Simulation summary

DFT (r2SCAN) gives neutral Vac_Si in monoclinic Ti3Ni4Ge2Si2 [C2/m, no. 12] (33-site supercell) a mean outward shift of the defect site's first shell of neighbours of -0.013 Å and a largest shift of a host atom of 1.649 Å.
DFT (r2SCAN) predicts that Ta_Sc (site 1 of 2) in monoclinic scandium tin selenide Sc6SnSe5 [C2/m, no. 12] (1/24 substitution) has a substitution energy of 3.8 eV.
hybrid DFT (HSE06) gives a neutral Pb vacancy (site 1 of 2) in Pb6S5Te [C2/m] (36-atom cell) a calculated widest gap near the Fermi level of 1.126 eV and a calculated gap between filled and empty levels of 0.000 eV.
hybrid DFT (HSE06) gives orthorhombic strontium magnesium antimonide Sr2MgSb2(100) surface [Cmc21, no. 36] (thickness t = 9.5 Å) an ionization energy of 3.9 eV.
hybrid DFT (HSE06) predicts that orthorhombic In5As2Sb3(100) surface [Imm2, no. 44] (thickness t = 9.0 Å) has a calculated smallest direct gap of 1.359 eV. In experiments on bulk InAs0.4Sb0.6 (alloy, F-43m), the optical gap is 0.1 eV (298 K, approximate composition of gap minimum; may be raised by Moss-Burstein shift, optical absorption).
hybrid DFT (HSE06) gives a sheet of H3OBr a lattice constant a of 5.020 Å and a height between the outermost atoms of 1.040 Å.
HSEsol+SOC predicts that a (11-20) film of MgCuAs (about 8 Å thick (on the ordered crystal's own axes), with Zn for the outermost Mg) has an electron affinity of 4.3 eV.
r2SCAN+D3(BJ)-ATM predicts that IrBi2O6 [Pc] has a formation energy of -1.1 eV/atom.
LAK predicts that orthorhombic chromium disilicide(010) surface [Fddd, no. 70] (thickness t = 9.5 Å) (remark: doubtful) has a net magnetic moment of 0.3 μB/atom.
SCAN+rVV10 gives tetragonal In2AlAs2Sb(100) surface [I-4m2, no. 119] (thickness t = 4.3 Å) a calculated smallest direct gap of 1.243 eV.
DFT (r2SCAN) gives a neutral Ti vacancy in TiTaMo4 [Cmmm] (36-atom cell) a density of states within about 0.4 eV of the Fermi level of 0.716 states/eV per atom.
DFT (LDA) predicts that trigonal MgCd2STe2(11-20) surface [P3m1, no. 156] (thickness t = 8.8 Å) has an ionization energy of 5.8 eV.
DFT (PBEsol) predicts that tetragonal Ru-Co-Ni-Al compound Ru2CoNi2Al5(110) surface [P4mm, no. 99] (thickness t = 6.2 Å) has a density of states within about 0.2 eV of the Fermi level of 0.602 states/eV per atom.
DFT (PBEsol) predicts that tetragonal K2CdGeSe4(100) surface [I-4, no. 82] (thickness t = 11.3 Å) has an electron affinity of 3.8 eV.
DFT (PBEsol) predicts that rhombohedral hafnium zirconium vanadium selenide HfZrVSe6 [R3, no. 146] has a spin polarisation near the Fermi level of 68.63 % and a largest spin moment on one atom of 1.215 μB.
SevenNet-0 (machine-learned potential) gives neutral Cs_Rb in tetragonal CsRbK2OI2 [I4mm, no. 107] (relative to the pure elements, supercell of 35 atoms) a formation energy of -0.1 eV.